First-principles data

When an O atom (bonded to 3 In and 1 Ga; to 3 In without the defect; 3.62 Å from the defect) at interstitial H (charge +1; as a hydroxyl; nearest metals Ga at 2.3 Å, Ga at 2.6 Å, In at 2.7 Å, Zn at 3.2 Å and In at 3.2 Å) in amorphous InGaZnO_x (In/Ga/Zn molar ratio 4/1/1) is calculated with HSE06 on r2SCAN geometries (remark: such values missed their lab check; a learned potential made the glass), the C_Q(¹⁷O) is -1.61 MHz. When MeCpH(ads) on Rh(100) (MeCpH: 1-methylcyclopentadiene) is calculated with detailed balance with unit sticking on rev-vdW-DF2 (remark: this method missed its lab check on binding energies), the log10 of the desorption rate constant in s⁻¹ at 200 °C is -9.7, the log10 of the desorption rate constant in s⁻¹ at 300 °C is -4.8 and the log10 of the desorption rate constant in s⁻¹ at 400 °C is -1.4. When the reaction ZrI2* + F* + SiI4(g) → ZrI3* + SiFI3(g) at the added Zr atom (originally bonded to 6 F) on β-ZrF4(100) carrying one extra ZrF4 formula unit (1.54 nm² cell) is calculated with ωB97M-V//r2SCAN+rVV10 (remark: not checked against measurements), the reaction energy for uptake of the ligand is -0.12 eV. When a Si atom (in C4H12NSi; bonded to 2 H and N, and to O of the surface) of the adsorbed product of the step SiH2(NEt2)2 → SiH2(NEt2)* + NEt2* on bare monoclinic HfO2(-111) (coverage 0.76 per nm²) is calculated with PBEsol ΔSCF on r2SCAN+rVV10 geometries (remark: its lab check passed, but had no case like this; the product may have lower forms), the Si 2p3/2 binding energy (referenced to the vacuum level of the adsorbate-free surface, calibrated to one measured line) is 106.76 eV. When an O atom (bonded to 4 Zn at 1.95 to 2.03 Å) (the higher in coupling of 2 such) in amorphous gallium zinc oxide with an atomic Ga:Zn ratio of 1:5 (defect-free, quenched sample 7) is calculated with HSE06 on r2SCAN geometries (remark: such values missed their lab check; a learned potential made the glass), the C_Q(¹⁷O) is 2.85 MHz. We ran harmonic transition-state theory on rev-vdW-DF2 on the reaction Ir(EtCp)(chd)* + O* → Ir(EtCp)* + cyclo[CH(O)CHCH2CH2CHCH]* on Ir(111) precovered with 7.4 O per nm² (1.61 nm² cell, chd: 1,3-cyclohexadiene) (remark: this method missed its lab check on clean surfaces' barriers; includes a transfer of charge that depends on the cell, and is probably overstated; an adsorbed state may be short-lived; DFT didn't follow the whole path; may be too fast, as any rise to the separated fragments isn't counted) and found that its log10(k_f/s⁻¹) at 200 °C, per site at unit coverages is -2.9, its log10(k_f/s⁻¹) at 300 °C, per site at unit coverages is -0.3 and its log10(k_f/s⁻¹) at 400 °C, per site at unit coverages is 1.5. We ran RPBE on an ordered alloy with lead at a site fraction x = 1/16 on the copper sublattice of copper [Fm-3m, No. 225] (neutral Cu15Pb cell of symmetry Im-3m, in tension along [110], other stresses relaxed) and found that its true stress σ at a tensile strain of 8.1% is 2.97 GPa, its true stress σ at a tensile strain of 8.8% is 2.86 GPa and its true stress σ at a tensile strain of 10% is 2.44 GPa. We ran rev-vdW-DF2 on NH2 adsorbed on Al-terminated NiAl(100) and found that its adsorbate net charge from Bader charge analysis is -0.89 e, its work function shift on adsorption at 1 adsorbate per 1.0 nm² is -0.36 eV and its highest harmonic vibrational frequency of the adsorbate is 3382 cm⁻¹. We ran transition-state theory on r2SCAN+rVV10 on a single Co adatom on monolayer WSe2 under 3% of biaxial tension (remark: this method missed its lab check on barriers; the adatom is metastable, as it's lower once it enters or rearranges the surface; assumes that the spin changes freely along the path) and found that its site-to-site jump frequency per path along the easiest direction at 25 °C is 11 s⁻¹, its site-to-site jump frequency per path along the easiest direction at 100 °C is 3200 s⁻¹, its site-to-site jump frequency per path along the easiest direction at 250 °C is 2e+06 s⁻¹ and its site-to-site jump frequency per path along the easiest direction at 400 °C is 7.2e+07 s⁻¹. When the etch step (*N)2(*NH)Si(CF3) + HF(g) + H2O(g) → (*N)2SiF(CF3) + *NH2 + H2O(g) (HF breaking the Si-N back bond (to *NH), with H2O as the proton's relay) on (0001) surface of β-Si3N4 terminated by NH2 (6.0 nm⁻²) and NH (6.0 nm⁻²) (1.50 nm² cell) is calculated with r2SCAN+rVV10, the ZPE correction to the transition-state energy relative to the separated reactants is 0.19 eV. We ran DFT-r2SCAN on substitutional Ga on the Al site near the interface of Al2O3 on GaN(0001) (2.8 Å into the amorphous Al2O3 from interface 1, the Ga face, (0001), of GaN against Al2O3, at a site bonded to 6 O, Fermi level at the VBM of GaN, against α-Ga and fcc Al) (remark: one site in one model; not checked against measurements) and found that its ΔH_f (q = 0) is 3.16 eV. We ran DFT-PBEsol on Zr-segregated Cu(111)/Ti(0001) coincidence interface (one solute atom per 0.66 nm², matched at 4:3 surface cells, rotated by 30°, Ti strained by -0.6% and -0.6%) (remark: the same calculation in r2SCAN missed its lab check; an idealized interface, with no sites tried inside the Ti; the conductor would break within itself first) and found that its ΔW_sep per solute atom (Rice-Wang), solute on the Cu fracture surface, negative for embrittlement is -0.17 eV. We ran HSE06 on r2SCAN geometries on an H atom (neighbours Ga at 1.63 Å (which has 4 O), Zn at 1.76 Å (3 O); nearest O at 2.46 and 2.52 Å) at an O vacancy with one H 3.9 Å away (charge -1; as H on metal; the missing O was bonded to 1 Ga and 3 Zn; the metals nearest to the vacant site are Zn at 1.5 Å, Zn at 1.6 Å, Zn at 1.8 Å, Zn at 2.0 Å and Zn at 3.3 Å) in amorphous gallium zinc oxide with an atomic Ga:Zn ratio of 1:2 (remark: such values missed their lab check, which had only other elements; a learned potential made the glass; metals trap two of the electrons, and in HSE06 such forms are almost never as stable as charge +1) and found that its electric quadrupole coupling constant C_Q of the ²H nucleus is 0.092 MHz and its quadrupole asymmetry parameter η is 0.04. We ran TASK on r2SCAN geometries on InAlP2:Mg (P-4m2, 12.5% of Al sites, [Mg] = 1.4×10²¹ cm⁻³) (ordered alloy, periodic array of neutral dopants, at the undoped r2SCAN lattice, no spin-orbit coupling) (remark: not checked against measurements) and found that its E_V − E_F is 0.263 eV and its conduction band minimum relative to the Fermi level is 2.850 eV. When an O atom (neighbours Ga at 1.82 Å (which has 4 O), Zn at 1.88 Å (4 O), Zn at 1.96 Å (4 O)) in amorphous InGaZnO_x (In/Ga/Zn molar ratio 1/1/4) (defect-free, quenched sample 6, 1 eV broadening, energy scale calibrated to ZnO's measured peak) is calculated with r2SCAN with half a core hole (remark: not checked against measurements; a learned potential made the glass), the oxygen K-edge photoabsorption cross section at peak 1 of 2 is 0.63 Mb and the cross section at the 2nd of 2 maxima in the O K-edge NEXAFS is 1.36 Mb. When gaseous TaO(OMe)3 (name: trimethoxooxotantalum) is calculated with binary-encounter-Bethe (BEB) theory on G0W0 levels//ωB97X-D3(BJ) (remark: not checked against measurements), the total ionization cross section at an incident electron energy of 12 eV is 0.438 Å², the total ionization cross section at an incident electron energy of 15 eV is 2.32 Å², the total ionization cross section at an incident electron energy of 20 eV is 6.52 Å², the total ionization cross section at an incident electron energy of 30 eV is 12.9 Å², the total ionization cross section at an incident electron energy of 50 eV is 18.6 Å² and the total ionization cross section at an incident electron energy of 70 eV is 20.3 Å². We ran DFT-r2SCAN on V_O with added H near the a-HfO2/a-Al2O3 interface (5.5 Å into the amorphous HfO2 from interface 1) (remark: one site in one model; a lower structure may be missing; the passivant doesn't stay bonded at the defect; includes a wider rearrangement of the stack; an unsure charge correction; not checked against measurements) and found that its defect passivation energy, H2 molecule reference, mid-gap Fermi level of amorphous HfO2 (negative = energy released) is -0.24 eV. When gaseous Ru(CO)3(NMe3) (name: tricarbonyl(trimethylamine)ruthenium) is calculated with G0W0@ωB97X-D3(BJ)//ωB97X-D3(BJ) (remark: not checked against measurements), the binding energy of the occupied level numbered 13 from the HOMO, degenerate sets counted once is 17.4 eV, the binding energy of the occupied level numbered 14 from the HOMO, degenerate sets counted once is 18.0 eV, the binding energy of the occupied level numbered 15 from the HOMO, degenerate sets counted once is 18.3 eV, the binding energy of the occupied level numbered 16 from the HOMO, degenerate sets counted once is 20.9 eV, the binding energy of the occupied level numbered 17 from the HOMO, degenerate sets counted once is 23.9 eV and the binding energy of the occupied level numbered 18 from the HOMO, degenerate sets counted once is 29.8 eV. We ran r2SCAN+rVV10//rev-vdW-DF2 on SiCl3I adsorbed on Si/Ti-terminated Ti5Si3(0001) (remark: the same calculation in rev-vdW-DF2 missed its lab check on binding energies; run without spin, with rev-vdW-DF2's change with spin added; the program warned about an electronic state) and found that its harmonic Gibbs free energy of adsorption at 10 Pa and 200 °C is -1.28 eV, its harmonic Gibbs free energy of adsorption at 10 Pa and 300 °C is -1.02 eV and its harmonic Gibbs free energy of adsorption at 10 Pa and 400 °C is -0.76 eV. We ran r2SCAN+rVV10 on the band of the skeletal bend at N bonded to two C and Hf (mixed with the skeletal bend at Hf bonded to three N and Si; 3 modes per cell) at the reacting site after the step Si-H* + Hf(NEtMe)4 → Si-Hf(NEtMe)3* + HNEtMe on Si0.5Ge0.5(100)-(2×1) with the single dangling bond of every dimer atom passivated by H (1.2 nm² cell) (remark: one random arrangement of the alloy; the product may have lower forms) and found that its harmonic band position averaged over modes with intensities as weights is 424 cm⁻¹ and its harmonic wavenumber after deuteration (H → D) is 381 cm⁻¹. We ran harmonic transition-state theory on r2SCAN+rVV10//rev-vdW-DF2 on AlH2Cl(ads) → AlH2(ads) + Cl(ads) on RuAl(110) with mixed Al/Ru termination (remark: the same calculation in rev-vdW-DF2 missed its lab check on barriers; the slab's lower magnetic state isn't used) and found that its log10 k_fwd (s⁻¹) at 200 °C is -0.1, its log10 k_fwd (s⁻¹) at 300 °C is 2.1, its log10 k_fwd (s⁻¹) at 400 °C is 3.6, its log10(k_rev/s⁻¹) at 300 °C, per site at unit coverages is 10.3 and its log10 of the reactive sticking coefficient at 300 °C is 0.0. We ran rev-vdW-DF2 on the elementary step CCO* → C2* + O* on O-covered Mo(321) with 18.9 preadsorbed O atoms per nm² (1.11 nm² cell) (remark: this method missed its lab check on clean surfaces' barriers; the layer has a lower arrangement that the search missed; the barrier may be too high, as the path starts above the reactants' lowest state; the surface itself rearranges; counts from the reactant's rearranged layer; the top may be too high, as its layer is in a higher form than the reactant's; may include a further rebuilding of the surface) and found that its transition-state destabilization relative to the clean surface, both energies referenced to the gas (positive = less stable) is 6.52 eV. We ran DFT-HSE06 on an O vacancy near the interface of SiO2 on relaxed Si0.5Ge0.5(001) (0.0 Å into the amorphous SiO2 from interface 1, at a site bonded to 2 Si) (remark: one site in one model; one charge is only metastable; this method missed its lab check) and found that its thermodynamic transition level ε(0/-2) relative to the valence band maximum of amorphous SiO2 is 6.56 eV, its CTL (0/-2) depth below the a-SiO2 CBM is 0.92 eV, its E_t − E_v (-1/-2), Si0.5Ge0.5 is 1.18 eV, its (-1/-2) charge transition level below the CBM of Si0.5Ge0.5 is -0.25 eV, its thermodynamic transition level ε(-1/-2) relative to the valence band maximum of amorphous SiO2 is 5.46 eV and its CTL (-1/-2) depth below the a-SiO2 CBM is 2.02 eV. When the transition state of the gas-phase ligand exchange GaF3 + Si(CH3)3(N(CH3)2) → Ga(N(CH3)2)F2 + SiF(CH3)3 (singlet path) is calculated with ωB97X-D3(BJ), the forming Si–F bond length is 1.84 Å and the Si–F Mayer bond order (forming bond) is 0.59. We ran DFT-r2SCAN on an In atom (neighbours O at 2.10, 2.13, 2.21, 2.24, 2.26 and 2.28 Å; nearest metal In at 3.12 Å) in amorphous indium gallium oxide with an atomic In:Ga ratio of 3:1 (defect-free, quenched sample 5) (remark: not checked against measurements; a learned potential made the glass) and found that its ΔE_B(In 1s, initial state) with respect to the pristine-film In average is 0.04 eV. We ran DFT-r2SCAN on an In atom (bonded to 5 O; 3.27 Å from the defect) at an O vacancy with one H 2.5 Å away (charge -1; as H on metal; the missing O was bonded to 3 In and 1 Ga; the metals nearest to the vacant site are Ga at 1.6 Å, In at 2.1 Å, In at 2.2 Å, In at 2.4 Å and In at 3.6 Å) in amorphous InGaZnO_x (In/Ga/Zn molar ratio 10/1/1) (remark: such values missed their lab check, which had only other elements; a learned potential made the glass; the structure isn't a minimum in HSE06; metals trap two of the electrons, and in HSE06 such forms are almost never as stable as charge +1) and found that its nuclear quadrupole interaction constant C_Q(¹¹⁵In) is 161 MHz and its quadrupole asymmetry parameter η is 0.47. When the H-vacancy pair (H_i–V_C) in 4H-silicon carbide [P63mc, No. 186] (on the quasi-cubic site of C, net spin 1 μB at charge 0 and 0 μB at charge -1) is calculated with HSE06 + one-dimensional multiphonon theory (remark: such values missed their lab check badly, and real capture can be far faster), the direct MPE electron capture cross section at room temperature (initial charge 0) is 1.4e-15 cm², the direct MPE electron capture cross section at 150 K (initial charge 0) is 1.9e-15 cm², the direct MPE electron capture cross section at 450 K (initial charge 0) is 1.2e-15 cm², the C_n (300 K, direct multiphonon capture, defect charge q = 0 before capture) is 2.8e-08 cm³/s and the activation energy of the electron capture cross-section near 300 K, charge state 0 is -0.01 eV. When the reaction HF(g) → HF(surface, split or whole) on restructured pre-fluorinated wurtzite ZnO(10-10) carrying F, following adsorption of 3.0 HF nm⁻² (1.34 nm² cell) is calculated with HSE06//r2SCAN+rVV10 (remark: not checked against measurements; a rebuilt layer, which a real surface needn't reach), the mean reaction energy between zero coverage and this coverage is -0.42 eV and the mean reaction energy between 1.5 nm⁻² and this coverage is -0.29 eV. We ran DFT-PBEsol on Ni [Fm-3m] (in tension along [111], other stresses relaxed) (remark: past the first instability in PBEsol) and found that its bond length d of the most stretched Ni–Ni pair at a tensile strain of 15% is 2.685 Å, its bond length d of the most stretched Ni–Ni pair at a tensile strain of 17.5% is 2.726 Å, its bond length d of the most stretched Ni–Ni pair at a tensile strain of 20% is 2.768 Å, its bond length d of the most stretched Ni–Ni pair at a tensile strain of 22.5% is 2.810 Å, its bond length d of the most stretched Ni–Ni pair at a tensile strain of 25% is 2.853 Å and its bond length d of the most stretched Ni–Ni pair at a tensile strain of 27.5% is 2.895 Å. We ran DFT-PBEsol on interfacial diffusion of O at the Ir(111)/TaN(0001) coincidence interface with N-terminated WC-type TaN (matched at 16:13 surface cells, rotated by 13.9°, TaN strained by 2.7% and 2.7%) (remark: the same calculation in r2SCAN missed its lab check; an idealized interface; metastable, as the host can rebuild around the defect; some host atoms leave their sites in the lowest form) and found that its interstitial O energy relative to the most stable O site there is 0.00 eV. When the N-N pair (N_O–N_O) in zircon (ZrSiO4) (charge +1, spin 1/2, about C1 symmetry, nucleus: Zr with 7 O at 2.10 to 2.29 Å and 1 N at 2.43 Å, 3.3 Å from the atom with the most spin) is calculated with DD-PBE0 on HSE06 geometries (remark: a lower, rearranged state exists), the quadrupole interaction constant eQV_zz/h for zirconium-91 is -30.1 MHz and the spin density integrated over the atom's Voronoi cell is 0.030 electrons. We ran HSE06+rVV10 on r2SCAN+rVV10 geometries on one vanadium atom on an unsupported 1H-WS2 monolayer with two neighbouring columns of sulfur removed (remark: the same calculation in r2SCAN+rVV10 missed its lab check) and found that its transition-state energy for penetration relative to the free atom is -1.62 eV and its energy of the penetration transition state referenced to the adatom on the pristine sheet is -0.10 eV.